Within LDA, beta-AgLi (Pm-3m) is found to have a bulk modulus of 59 GPa.
Zn2TeSe (R-3m) was studied in PET-OMat-S (machine-learned potential), where its bulk modulus equals 67 GPa.
Experimentally, AlAs (zincblende, F-43m) has a bulk modulus of 74 GPa. Within PBEsol, wurtzite aluminum arsenide is found to have a bulk modulus of 72 GPa.
Within LDA, ordered Sc0.5In0.5N (P3m1) is found to have a bulk modulus of 148 GPa.
Within SevenNet-l3i5+D3(BJ) (machine-learned potential), InO4ScZn (R3m) is found to have a bulk modulus of 145 GPa.
Within SevenNet-l3i5 (machine-learned potential), Hg2Cd2S3Se (P3m1) is found to have a bulk modulus of 49 GPa.
AgFeGa4Se8 (C2) was studied in PET-OMat-S (machine-learned potential), where its bulk modulus equals 34 GPa.
Within rigid-ion Morse (force field), Al2O6SrZr (P4/mmm) is found to have a bulk modulus of 206 GPa.
As measured, Si (Fd-3m) at ambient pressure has a bulk modulus of 97.8 GPa (single crystal, 293 K, from single-crystal elastic constants). Within PBEsol, diamond-cubic Si (Fd-3m) (at 8 GPa) is found to have a bulk modulus of 126 GPa.
Within PBE, C2TaTi (P4/mmm) is found to have a bulk modulus of 292 GPa.
BiGaN2 (R-3m) was studied in PET-MAD-S 1.6 (machine-learned potential), where its bulk modulus equals 181 GPa.
WP (tungsten phosphide) (P-6m2) was studied in PET-OMAD-S (machine-learned potential), where its bulk modulus equals 244 GPa.